Calculated properties

PBEsol + dilute-defect thermodynamics gives Cu2Al3 [No. 164] (Al-rich by 0.2 at.%) (remark: the same calculation in r2SCAN missed its lab check on diffusion in compounds; a lower path may exist) an effective diffusion activation energy, Cu vacancy mechanism, c direction, 300 °C, including vacancy formation and migration of 2.01 eV, an apparent c-axis diffusion activation energy at 300 °C, Al antisite–vacancy complex mechanism, formation plus migration of 2.92 eV, an apparent c-axis diffusion activation energy at 300 °C, Cu antisite–vacancy complex mechanism, formation plus migration of 1.53 eV, an effective diffusion activation energy parallel to c at 300 °C, divacancy mechanism, including formation and migration terms of 1.38 eV and an effective activation energy of Cu interstitial diffusion along the c axis at 300 °C (formation + migration) of 2.06 eV.